Compound	Space group	Method	Result
orthorhombic BaSrPdF₆	Aea2	DFT-r2SCAN	mh* (∥ a) 17 m0; hole effective mass along the b axis 17 m0
rhombohedral SrMgSbBr	R3̄m	r2SCAN+rVV10	valence-band hole effective mass within the ab plane 0.68 m0; effective mass of holes in the c direction 44 m0
CdSe6Br2	C2/m	r2SCAN+rVV10	effective mass of holes at 25° to the ab-plane normal 2.1 m0; hole effective mass along the b axis 3.0 m0; hole mass 2° off [101̄] 4.9 m0
CaAgBiTe3	P21/m	r2SCAN+rVV10	hole effective mass along the b axis 0.27 m0; mh* (∥ a) 3.0 m0
Ba4HfS6	R-3c	r2SCAN+rVV10	valence-band hole effective mass within the ab plane 2.5 m0; effective mass of holes in the c direction 2.8 m0
Mg2Mn3O7	P-1	r2SCAN+U	hole effective mass mh* at 3° from [010] 2.7 m0; hole effective mass at 3° from the a* axis 19 m0
α-nickel sulphide	-	DFT-r2SCAN	valence-band hole effective mass within the ab plane 1.2 m0; effective mass of holes in the c direction 0.54 m0
monoclinic C₆H₁₆Cl₂N₂Pd	Cc	r2SCAN+rVV10	mh at 2° to [001] 6.9 m0; hole effective mass at 2° from the a* axis 12 m0
orthorhombic HfGeS₃	Pnma	r2SCAN+rVV10	hole effective mass along the b axis 0.85 m0; mh* (∥ a) 0.88 m0; effective mass of holes in the c direction 3.0 m0
monoclinic C₂H₄CdCl₂N₄	P2₁/c	r2SCAN+rVV10	effective mass of holes at 14° to the ab-plane normal 6.5 m0; hole mass 14° off the a-axis 10 m0; hole effective mass along the b axis 12 m0
triclinic TlMnFeCl₅	P1̄	r2SCAN+U+rVV10	hole effective mass at 28° from the normal to the ac plane 2.9 m0; hole mass 6° off [111̄] 3.9 m0; hole effective mass at 21° from the a* axis 5.9 m0
orthorhombic KNaGeO₃	Pna2₁	DFT-r2SCAN	mh* (∥ a) 2.8 m0; hole effective mass along the b axis 11 m0; effective mass of holes in the c direction 43 m0